Simulation summary

Crystal; Symmetry; System; Theory; Remark; Lu 4d BE shift referenced to the lutetium-on-hafnium defect with charge -1 [eV]
monoclinic hafnium oxide; P2_1/c; sulfur atom occupying an oxygen lattice site paired with a lutetium atom occupying a hafnium lattice site (S_O–Lu_Hf), charge +3, on the O site with 3 Hf at 2.04 to 2.14 Å, atom: Lu with 6 O at 2.08 to 2.33 Å and 1 S at 2.79 Å, part of the defect; HSE06 ΔSCF on r²SCAN geometries; such values missed their lab check, which had only other elements; 1.54